First-principles data

Compound & Space group & Case & Functional & Result \\
\hline
4H-SiC & - & Si–O complex ($\mathrm{Si_{C}}$–$\mathrm{O_{i}}$), 4H polytype, charge state -2, point group Cs & PBEsol at r2SCAN's lattice & mean O–Si distance (defect O to 2 Si neighbours) 1.767 Å \\
Si & - & Zn–O complex ($\mathrm{Zn_{Si}}$–$\mathrm{O_{i}}$), orthorhombic C_2v center, charge q = 0 & RPBE at r2SCAN's lattice & average O–Si bond length (2 bonds of the defect O, 64-site supercell, single k-point) 1.739 Å \\
beta-Si$_{3}$N$_{4}$ & P6$_{3}$/m, hexagonal & Mg–O complex ($\mathrm{Mg_{Si}}$–$\mathrm{O_{N}}$), defect charge -1, Cs point symmetry & HSE06 at r2SCAN's lattice & mean O–Si distance (defect O to 2 Si neighbours) 1.684 Å \\